| formula | space group | case | method | mean atomic volume [A^3/atom] |
|---|---|---|---|---|
| MoWSe₂Te₂ | P6̄m2, #187 | - | PET-OMat-S+D3(BJ) (machine-learned potential) | 22.0 |
| Ti₂GeO₆ | C222, #21 | uniaxial strain ∥ [100]: +1.2% | PBEsol | 18.9 |
| Ni₄PtCoMn₂ | Pmm2, #25 | - | PBEsol | 11.3 |
| ordered Mg₀.₅Hg₀.₅S | P4/mmm, #123 | - | PBE | 20.0 |